Task: estimate the r2SCAN ΔSCF on r2SCAN+rVV10 geometries result for a surface Si atom (bonded to 2 O and C, and to Cl of the adsorbate; 1.9 Å below the adsorbate-free surface's top heavy atom) beside reacted atomic Cl (bonded to the surface, from which CH3 came loose) on amorphous SiO2 surface with Si-CH3 species at an areal density of 4.1 nm⁻² (adsorbate coverage of 0.69 per nm²) (remark: its lab check passed, but had no case like this; one small patch, and a learned potential made the glass; other products may be lower).
Answer: Si 2p3/2 XPS peak position on a binding-energy scale zeroed at the adsorbate-free surface's vacuum level and calibrated with one measured line 107.56 eV, Si 2p3/2 chemical shift referenced to the substrate's own Si 2p3/2 line -0.53 eV, initial-state term of ΔE_B(Si 2p3/2) relative to the substrate line -0.31 eV and relaxation contribution to the Si 2p3/2 chemical shift with respect to the substrate peak -0.22 eV

Q: What does r2SCAN ΔSCF on r2SCAN+rVV10 geometries give for a Si atom (in Cl4Si2; bonded to 2 Cl and Si, and to O of the surface; one of 2 alike) of reacted Si2Cl6 (split into Cl4Si2 (on O) and 2 × Cl (on Mo)) on Mo(110)-(2×1)-O (θ = 1/2, 3-fold hollow sites) (adsorbate coverage of 0.89 per nm²) (remark: its lab check passed, but had no case like this; other products may be lower)?
A: The Si 2p3/2 BE (vs. E_F, one-point calibration to experiment) is 102.58 eV.

Task: estimate the PBEsol ΔSCF on r2SCAN+rVV10 geometries result for a surface Si atom (bonded to 3 Si, and to N of the adsorbate; 0.3 Å below the adsorbate-free surface's top heavy atom; one of 2 alike) beside reacted N2H4 (split into 2 × NH2 (on Si)) on bare Si(100) in the p(2×2) buckled-dimer reconstruction (adsorbate coverage of 0.85 per nm²) (remark: other products may be lower).
Answer: Si 2p3/2 XPS peak position on a binding-energy scale zeroed at the adsorbate-free surface's vacuum level and calibrated with one measured line 104.72 eV and Si 2p3/2 chemical shift referenced to the substrate's own Si 2p3/2 line 0.38 eV

Task: estimate the RPBE ΔSCF on r2SCAN+rVV10 geometries result for a surface Si atom (bonded to 4 Ni and Si, and to Cl of the adsorbate; level with the adsorbate-free surface's top heavy atom) beside intact adsorbed WOCl4 on pristine NiSi(010) in the Pnma setting with b as the smallest lattice parameter (adsorbate coverage of 0.89 per nm²) (remark: its lab check passed, but had no case like this; the thin slab distorts; the surface is metastable, as it has a lower form; at best metastable, as a reacted form is lower).
Answer: Si 2p3/2 BE (vs. E_F, one-point calibration to experiment) 99.91 eV and Si 2p3/2 chemical shift referenced to the substrate's own Si 2p3/2 line 0.23 eV

Q: What does HSE06 ΔSCF on r2SCAN+rVV10 geometries give for a Si atom (in C3H9Si; bonded to 3 C, and to N of the surface) of the adsorbed product of the step N-H* + SiMe3Cl → N-SiMe3* + HCl on (0001) surface of β-Si3N4 with NH2 and NH coverages of 6.0 and 6.0 nm⁻² (adsorbate coverage of 0.67 per nm²) (remark: its lab check passed, but had no case like this; the product may have lower forms)?
A: The Si 2p3/2 XPS peak position on a binding-energy scale zeroed at the adsorbate-free surface's vacuum level and calibrated with one measured line is 104.61 eV and the Si 2p3/2 chemical shift referenced to the substrate's own Si 2p3/2 line is -0.07 eV.

Q: What does r2SCAN ΔSCF on r2SCAN+rVV10 geometries give for a surface Si atom (bonded to 3 Co and 2 Si, and to Cl of the adsorbate; level with the adsorbate-free surface's top heavy atom) beside reacted GeCl4 (split into Cl3Ge (on Co and Si) and Cl (on Co and Si)) on bare CoSi2(111), ending in a Si-Co-Si trilayer (coverage 0.91 per nm²) (remark: its lab check passed, but had no case like this; other products may be lower)?
A: The Si 2p3/2 BE (vs. E_F, one-point calibration to experiment) is 99.75 eV, the Si 2p3/2 chemical shift referenced to the substrate's own Si 2p3/2 line is 0.36 eV, the initial-state term of ΔE_B(Si 2p3/2) relative to the substrate line is 0.41 eV and the relaxation contribution to the Si 2p3/2 chemical shift with respect to the substrate peak is -0.05 eV.

Task: estimate the PBEsol ΔSCF on r2SCAN+rVV10 geometries result for a surface Si atom (bonded to H, Si and Ge, and to F of the adsorbate; level with the adsorbate-free surface's top heavy atom) beside reacted NF3 (split into F2N (on Ge) and F (on Si)) on Si0.5Ge0.5(100)-(2×1) with the dangling bond of every dimer atom saturated by one H (adsorbate coverage of 0.82 per nm²) (remark: one random arrangement of the alloy; other products may be lower).
Answer: Si 2p3/2 XPS peak position on a binding-energy scale zeroed at the adsorbate-free surface's vacuum level and calibrated with one measured line 105.24 eV and Si 2p3/2 chemical shift referenced to the substrate's own Si 2p3/2 line 1.15 eV

Task: estimate the HSE06 ΔSCF on r2SCAN+rVV10 geometries result for a Si atom (in C3H9Si; bonded to 3 C, and to O of the surface) of reacted SiMe3Cl (split into C3H9Si (on O) and Cl (with no bond to the surface)) on (OH + H)/Ge(100)-(2×1) (one pair per dimer, all OH on one side of the row) (adsorbate coverage of 0.78 per nm²) (remark: its lab check passed, but had no case like this; other products may be lower).
Answer: Si 2p3/2 XPS peak position on a binding-energy scale zeroed at the adsorbate-free surface's vacuum level and calibrated with one measured line 105.91 eV